DFT results

| compound | symmetry | case | functional | result | experiment |
|---|---|---|---|---|---|
| NbRuB3 | Cmcm | - | r2SCAN | density 7.98 g/cm³; energy relative to competing phases -3 meV/atom; cohesion energy 6.86 eV atom⁻¹; DOS at E$_{F}$ 0.36 per eV per atom | - |
| monoclinic CoCuS$_{4}$ | P2$_{1}$/c, monoclinic | - | r2SCAN | density 4.63 g/cm³; energy relative to competing phases 35 meV/atom; cohesion energy 3.72 eV atom⁻¹; DOS at E$_{F}$ 0.33 per eV per atom | - |
| orthorhombic Al$_{5}$V$_{4}$ | Fmmm, orthorhombic | - | r2SCAN | density 4.27 g/cm³; cohesion energy 4.32 eV atom⁻¹; DOS at E$_{F}$ 0.51 per eV per atom | - |
| rhombohedral HoCsS$_{2}$ | R$\bar{3}$m, rhombohedral | - | r2SCAN+rVV10 | density 5.32 g/cm³; energy relative to competing phases -102 meV/atom | - |
| rhombohedral Sc$_{5}$C | R$\bar{3}$m, rhombohedral | - | r2SCAN+rVV10 | density 3.05 g/cm³; energy relative to competing phases 38 meV/atom; cohesion energy 5.05 eV atom⁻¹; DOS at E$_{F}$ 0.71 per eV per atom | - |
| monoclinic Zr$_{5}$N$_{4}$ | C2/m, monoclinic | - | r2SCAN | density 7.02 g/cm³; energy relative to competing phases 16 meV/atom; cohesion energy 7.03 eV atom⁻¹; DOS at E$_{F}$ 0.45 per eV per atom | - |
| triclinic Ni$_{3}$Cu$_{2}$Li$_{5}$O$_{10}$ | P$\bar{1}$, triclinic | - | r2SCAN | density 4.94 g/cm³; energy relative to competing phases 52 meV/atom; cohesion energy 4.32 eV atom⁻¹ | - |
| Ni3Ge | P63/mmc | - | r2SCAN | density 9.36 g/cm³; energy relative to competing phases 34 meV/atom; cohesion energy 4.67 eV atom⁻¹; DOS at E$_{F}$ 0.52 per eV per atom | - |
| orthorhombic Ag$_{2}$BaGeS$_{4}$ | I222, orthorhombic | spin-paired calculation | r2SCAN+rVV10 | density 4.93 g/cm³; cohesion energy 4.05 eV atom⁻¹ | Ag2BaGeS4 (tetragonal, I-42m): density = 4.898 g/cm³ (calculated from X-ray cell) |
| MnZn2Ga | P4/mmm | - | r2SCAN | density 7.59 g/cm³; energy relative to competing phases -2 meV/atom; cohesion energy 2.38 eV atom⁻¹; DOS at E$_{F}$ 0.31 per eV per atom | - |
| orthorhombic BiLaO$_{2}$I$_{2}$ | Pmma, orthorhombic | - | optB86b-vdW | density 6.89 g/cm³; energy relative to competing phases 6 meV/atom | - |
| Sb5Se5S2 | C2/m | - | r2SCAN | density 5.24 g/cm³; energy relative to competing phases 89 meV/atom; cohesion energy 2.79 eV atom⁻¹; DOS at E$_{F}$ 0.17 per eV per atom | - |
| tetragonal Rb$_{3}$Ge$_{4}$ | P$\bar{4}$, tetragonal | - | r2SCAN | density 3.32 g/cm³; energy relative to competing phases 105 meV/atom; cohesion energy 2.67 eV atom⁻¹; DOS at E$_{F}$ 0.13 per eV per atom | - |
| triclinic PtBi$_{24}$Sb$_{7}$S$_{48}$ | P1, triclinic | - | r2SCAN+rVV10 | density 6.06 g/cm³; energy relative to competing phases 53 meV/atom; cohesion energy 3.30 eV atom⁻¹ | - |
| orthorhombic Ba$_{4}$GeSiSe$_{8}$ | Pmc2$_{1}$, orthorhombic | - | r2SCAN+rVV10 | density 5.08 g/cm³; energy relative to competing phases 28 meV/atom; cohesion energy 4.45 eV atom⁻¹ | - |
| triclinic Ir$_{8}$Ni$_{7}$CdLa$_{16}$O$_{48}$ | P$\bar{1}$, triclinic | - | r2SCAN+U | density 8.32 g/cm³; energy relative to competing phases 8 meV/atom | - |
| Ca2CoNbO6 | P21/c | - | r2SCAN+U | density 4.94 g/cm³; energy relative to competing phases 20 meV/atom | - |
| LaPd6Si4 | P-6m2 | - | LDA | density 8.89 g/cm³; energy relative to competing phases 2 meV/atom; DOS at E$_{F}$ 0.44 per eV per atom | - |
| triclinic WZr$_{16}$Pb$_{15}$O$_{48}$ | P1, triclinic | - | r2SCAN | density 7.95 g/cm³; cohesion energy 6.13 eV atom⁻¹ | - |
| CaSn4Te5 | I4/mmm | - | r2SCAN+rVV10 | density 5.97 g/cm³; energy relative to competing phases 10 meV/atom; cohesion energy 3.43 eV atom⁻¹ | - |
| rhombohedral Mo$_{7}$ZrCr$_{8}$F$_{48}$ | R$\bar{3}$, rhombohedral | - | r2SCAN+U | density 4.14 g/cm³; energy relative to competing phases 20 meV/atom; DOS at E$_{F}$ 0.13 per eV per atom | - |
| orthorhombic FeNbB$_{3}$ | Cmcm, orthorhombic | - | r2SCAN | density 6.82 g/cm³; energy relative to competing phases 24 meV/atom; cohesion energy 6.48 eV atom⁻¹; DOS at E$_{F}$ 0.30 per eV per atom | - |
| Pd8Zn2P | C2/m | - | r2SCAN | density 10.35 g/cm³; energy relative to competing phases 50 meV/atom; cohesion energy 3.97 eV atom⁻¹; DOS at E$_{F}$ 0.36 per eV per atom | - |
| tetragonal AlZn$_{2}$Hf | P4/mmm, tetragonal | - | r2SCAN | density 8.66 g/cm³; energy relative to competing phases -10 meV/atom; cohesion energy 3.58 eV atom⁻¹; DOS at E$_{F}$ 0.27 per eV per atom | - |